Simulation summary

low-density non-crystalline InGaZnO4 (mass density 5.24 g/cm³), O atom (bonded to 1 In and 2 Ga; to 1 In, 2 Ga and 1 Zn without the defect; 2.40 Å from the defect) at an O vacancy holding two H (charge +2; as one H on metal and a hydroxyl; the missing O was bonded to 2 In and 2 Zn; nearest metals In at 2.0 Å, In at 2.2 Å, Zn at 2.2 Å, Zn at 2.3 Å and Ga at 3.4 Å) / r2SCAN meta-GGA (remark: not checked against measurements; a learned potential made the glass; without the cell's charged background, about 0.2 eV higher per unit of positive charge; with the core hole its sign may differ) / O 1s binding energy shift in the initial-state approximation, relative to the O mean in the pristine film: 0.35 eV / ΔE_B(O 1s, initial state) with respect to the same site in the defect-free cell: 0.05 eV